At the HISS level, an O vacancy–NH complex near the amorphous SiO2/amorphous InGaZnO4 interface (model 2) (depth in a-InGaZnO4 = 0.5 Å, relative to interface 2) (remark: one site in one model; not checked against measurements) shows an E_b (positive if bound) relative to an isolated NH radical at fixed charge 0 of 5.90 eV.
At the TASK level, an O vacancy with added H near the interface of amorphous Al2O3 on amorphous InGa3Zn2O8 (1.2 Å into the amorphous Al2O3 from interface 1) (remark: one site in one model; one charge is only metastable; the same calculation in HSE06 missed its lab check) shows a defect level (+1/0) above E_V of a-InGa3Zn2O8 of 4.15 eV, a defect level (+1/-1) above E_V of a-InGa3Zn2O8 of 3.50 eV and a defect level (0/-1) above E_V of a-InGa3Zn2O8 of 2.84 eV.
According to scalar-relativistic r2SCAN, a free pair of neutral boron and copper atoms (lowest electronic state found, relative to the separated-atom limit) (remark: not checked against measurements) has an interaction potential at an internuclear distance of 0.1 Å of 10240.2 eV, an interaction potential at an internuclear distance of 0.125 Å of 7123.8 eV, an interaction potential at an internuclear distance of 0.15 Å of 5173.9 eV, an interaction potential at an internuclear distance of 0.2 Å of 2943.8 eV, an interaction potential at an internuclear distance of 0.25 Å of 1805.6 eV and an interaction potential at an internuclear distance of 0.3 Å of 1181.5 eV.
According to r2SCAN-D4//PBE0-D3(BJ), gaseous Mo(thd)3 (thd: 2,2,6,6-tetramethyl-3,5-heptanedionato) has an energy of the broken-symmetry doublet relative to the quartet of 64.5 kJ/mol.